{"formula": "BP", "case": "ultrathin sheet, two monolayers stacked with a 180° twist, boron over hollow sites", "xc": "DFT (LDA)", "electron affinity [eV]": 4.53}
{"formula": "GaInTe2", "case": "ultrathin sheet, bilayer, 0° twist, Te at the hollow site", "xc": "PBE+D4", "remark": "doubtful", "VBM depth below vacuum [eV]": 4.80}
{"formula": "CoFePt", "sg": "I4mm, #107", "xc": "MACE-MPA-0 (machine-learned potential)", "average volume per atom [Å3/atom]": 13.1}
{"formula": "InSe", "case": "ultrathin sheet, bilayer, 180° twist, Se on top of Se", "xc": "r2SCAN+rVV10", "calculated direct band gap [eV]": 1.718}
{"formula": "Hf2KLaO6", "sg": "Pmm2, #25", "xc": "DFT-PBEsol", "ρ_calc [g/cc]": 7.682, "average nearest-neighbor distance [angstrom]": 2.173, "unit-cell edge length a [angstrom]": 4.064, "b lattice parameter [angstrom]": 8.219, "cell length c [angstrom]": 4.083, "average distance from Hf to its 6 nearest neighbors [angstrom]": 2.057}
{"formula": "HfO4Si", "sg": "I4_1md, #109", "xc": "MACE-MPA-0 (machine-learned potential)", "formation energy [eV atom⁻¹]": -3.09, "experimental value": "HfO4Si (hafnon (zircon structure), I41/amd): formation enthalpy = -2050.6 kJ/mol (298 K, drop solution calorimetry)"}
{"formula": "Ga2SSe", "case": "ultrathin sheet", "xc": "optB88-vdW", "remark": "doubtful: it includes the strain energy of another functional's geometry", "formation energy [eV atom⁻¹]": -0.61}
{"formula": "Co4Mn2SbTi", "sg": "P4/mmm, #123", "case": "1/1 superlattice", "xc": "DFT-PBE", "ρ_calc [g/cc]": 8.201, "average nearest-neighbor distance [angstrom]": 2.552, "unit-cell edge length a [angstrom]": 4.184, "cell length c [angstrom]": 5.958, "average distance from Ti to its 8 nearest neighbors [angstrom]": 2.536, "average distance from Sb to its 8 nearest neighbors [angstrom]": 2.601}
{"formula": "Li2BiSbS4", "sg": "Pmma", "case": "2 + 2 superlattice", "xc": "vdW-DF-C09", "average volume per atom [Å3/atom]": 21.0}
{"formula": "CGe3PbSi2Sn", "sg": "Pm, #6", "case": "2/2 superlattice", "xc": "SCAN", "formation energy [eV atom⁻¹]": 0.32}
{"formula": "CsCu2RbS4", "sg": "Amm2, #38", "case": "1/1 superlattice", "xc": "PET-OMAD-S (machine-learned potential)", "average volume per atom [Å3/atom]": 32.4}
{"formula": "Mo2S2SeTe", "sg": "P3m1, #156", "case": "1/1 superlattice", "xc": "PBE+D3(BJ)", "ρ_calc [g/cc]": 6.621, "average nearest-neighbor distance [angstrom]": 2.480, "unit-cell edge length a [angstrom]": 3.264, "cell length c [angstrom]": 12.57, "average distance from Se to its 3 nearest neighbors [angstrom]": 2.536, "average distance from Te to its 3 nearest neighbors [angstrom]": 2.707}
{"formula": "MgS6Si2Zn", "sg": "P1, #1", "case": "2/2 superlattice", "xc": "DFT-PBEsol", "average volume per atom [Å3/atom]": 21.3}
{"formula": "Co2MoTa4W", "sg": "P4/nmm, #129", "case": "2/2 superlattice", "xc": "PET-OMat-S (machine-learned potential)", "average volume per atom [Å3/atom]": 15.8}
{"formula": "hP12-B2W", "sg": "P6_3/mmc, #194", "xc": "WC", "density of states N(E) averaged over approximately E_F ± 0.4 eV [states/eV per atom]": 0.265}
{"formula": "NbOS", "case": "ultrathin sheet, two monolayers stacked with a 180° twist, oxygen over hollow sites", "xc": "optB86b-vdW", "density of states N(E) averaged over approximately E_F ± 0.2 eV [states/eV per atom]": 1.199}
{"formula": "HfO4Ti", "sg": "Cmmm, #65", "case": "1/1 superlattice", "xc": "DFT-PBE", "⟨ε_∞⟩": 6.012, "isotropically averaged refractive index n(λ → ∞)": 2.452, "experimental value": "HfO4Ti (orthorhombic, Pbcn): refractive index = 2.08 (film, at 550 nm, as deposited, XPS Hf:Ti 0.48:0.52)"}
{"formula": "CoFeMn", "sg": "I4mm, #107", "xc": "DFT-PBEsol", "formation energy [eV atom⁻¹]": 0.08}
{"formula": "IPZn2", "sg": "R3m, #160", "xc": "DFT-PBEsol", "unit-cell edge length a [angstrom]": 4.030, "cell length c [angstrom]": 21.43, "ρ_calc [g/cc]": 4.772, "average nearest-neighbor distance [angstrom]": 2.393, "mean shortest distance from Zn to any other atom [angstrom]": 2.288}
{"formula": "InAl2As2Bi", "sg": "P3m1", "xc": "DFT-r2SCAN", "calculated VBM–CBM gap [eV]": 0.00}
{"formula": "SeTeW", "case": "ultrathin sheet, two monolayers in the same orientation, tellurium above selenium", "xc": "optB88-vdW", "interlayer binding energy of the bilayer [J/m^2]": 0.268}
{"formula": "CdHgTe4Zn2", "sg": "P3m1, #156", "case": "1/1 superlattice", "xc": "DFT-PBE", "harmonic mean of the directional hole effective masses [mₑ]": 0.130}
{"formula": "C6GeSi", "sg": "P-4m2, #115", "case": "1/1 superlattice", "xc": "DFT-PBEsol", "harmonic mean of the directional hole effective masses [mₑ]": 0.422}
{"formula": "HfN4Ta2Ti", "sg": "P2/m, #10", "xc": "DFT-PBEsol", "density of states N(E) averaged over approximately E_F ± 0.4 eV [states/eV per atom]": 0.392}
{"formula": "AgPb", "sg": "P4/mmm, #123", "case": "1/1 superlattice", "xc": "DFT (LDA)", "calculated VBM–CBM gap [eV]": 0.00}
{"formula": "Cd3S2Te2Zn", "sg": "Pm, #6", "xc": "DFT-r2SCAN", "calculated VBM–CBM gap [eV]": 0.62}
{"formula": "KNaLi2Cl2I2", "sg": "R3m", "case": "1 + 1 superlattice", "xc": "PBE+D3", "harmonic mean of the directional hole effective masses [mₑ]": 0.822}
{"formula": "GaS", "case": "ultrathin sheet, two monolayers stacked with a 180° twist, sulfur over hollow sites", "xc": "r2SCAN+D3(BJ)", "calculated VBM–CBM gap [eV]": 2.40}
{"formula": "MgTe", "sg": "Fm-3m", "xc": "SevenNet-l3i5 (machine-learned potential)", "formation energy [eV atom⁻¹]": -0.79, "experimental value": "MgTe (wurtzite (B4), P63mc): formation enthalpy = -208 kJ/mol (298 K)"}
{"formula": "Ag4S4Ti", "sg": "I-42m, #121", "xc": "DFT-PBEsol", "formation energy [eV atom⁻¹]": -0.48}
{"formula": "MoSSe", "case": "sheet, two layers, parallel, Se over S", "xc": "DFT-PBE", "remark": "doubtful", "VBM depth below vacuum [eV]": 6.01}
{"formula": "wurtzite HgSe", "sg": "P6_3mc, #186", "xc": "optB88-vdW", "calculated VBM–CBM gap [eV]": 0.00, "experimental value": "HgSe (F-43m): band gap = 0.0 eV (zero-gap material)"}